First-principles data

Q: What does revPBE give for As2FeGaO6 (#146) (cell parameters taken from Sb2FeGaO6)?
A: The net magnetic moment μ is 0.5 Bohr magnetons per atom.

When Pb0.5Sr0.5TiO3 (alloy) is measured, the optical gap is 3.55 eV (film).
Q: What does HSE06 give for SrPbTi2O6 (strontium lead titanium oxide) (#99)?
A: The calculated band-gap energy is 2.9 eV.

Task: estimate the PBE result for LuTiSeO6 (#149).
Answer: electronic DOS in a window of about ±0.2 eV centered on the Fermi energy 0.503 states/eV per atom

Task: estimate the r2SCAN result for Ca2TiPbO6 (calcium titanium lead oxide) (#123).
Answer: wavenumber of the lowest-lying optical phonon at the Brillouin zone centre (negative if imaginary) -209.8 cm^-1

Task: estimate the PBE result for rutile TiO2 (P42/mnm).
Answer: energy relative to the P21/c phase -32.40 meV atom⁻¹

Task: estimate the LDA result for vacancy-ordered double perovskite Rb2SnBr6 (Fm-3m).
Answer: volume 30 Å³ per atom

Task: estimate the PBE+D3(BJ) result for W2S3Se (Cm) (-1% uniaxial strain along [010]).
Answer: longest Se bond length in the first coordination shell 2.540 Å and mean transverse normal strain 0.204 %

Q: What does HSE06@PBE give for BiAgSeTe (#160)?
A: The calculated band-gap energy is 0.6 eV.

Q: What does r2SCAN give for LaBiAl2O6 (lanthanum bismuth aluminum oxide) (#121) (+3.6% equibiaxial strain in (001), other strain components zero)?
A: The strain energy is 34.70 meV atom⁻¹ and the mean in-plane normal stress in the tension-positive convention is 13.34 GPa.

Task: estimate the PW91 result for BaAg2O2 (barium silver oxide) (#141) (ε_biax = -0.5% in the (110) plane).
Answer: volume 19 Å³ per atom

Q: What does PBE give for Ti3ZrSi8 (titanium zirconium silicide) (#8)?
A: The electronic DOS in a window of about ±0.4 eV centered on the Fermi energy is 0.288 states/eV per atom.

Q: What does PBEsol give for Fe2CoNi2 intermetallic (#107) (uniaxial strain ε = -1.2% along [001])?
A: The net magnetic moment μ is 1.5 Bohr magnetons per atom.